BeSc3PS4 (space group P-43m) by GGA-PBE → softest optical mode frequency at q = 0 (negative if unstable) 111.3 1/cm, one-third of the trace of the high-frequency dielectric tensor 9.989
MgZnO2 (space group P3m1) by LDA → softest optical mode frequency at q = 0 (negative if unstable) 130.7 1/cm, one-third of the trace of the high-frequency dielectric tensor 3.759, long-wavelength refractive index n_∞ averaged over polarisation directions 1.939
Pb3S2Se (space group P-3m1) by PET-OMAD-S (machine-learned potential) → softest optical mode frequency at q = 0 (negative if unstable) 42.49 1/cm
Sr2CP2Cl2 (space group C2/m), -2% biaxial strain in the (001) plane by GGA-PBE → softest optical mode frequency at q = 0 (negative if unstable) 49.27 1/cm
SiF4, two-dimensional (2D) nanosheet by GGA-PBE (remark: doubtful) → softest optical mode frequency at q = 0 (negative if unstable) 131.1 1/cm
GaScN2 (space group P3m1) by GGA-PBE → softest optical mode frequency at q = 0 (negative if unstable) 143.6 1/cm, one-third of the trace of the high-frequency dielectric tensor 6.607, long-wavelength refractive index n_∞ averaged over polarisation directions 2.571, birefringence n_∥ − n_⊥ relative to the optic axis -0.050
AlGaN2 (space group R-3m), using the ScGaN2 cell parameters by GGA-PBE → softest optical mode frequency at q = 0 (negative if unstable) -85.19 1/cm
Ge3Si (space group P63mc), +3% shear, axes [0001] and [1-100] by GGA-PBEsol → softest optical mode frequency at q = 0 (negative if unstable) 49.66 1/cm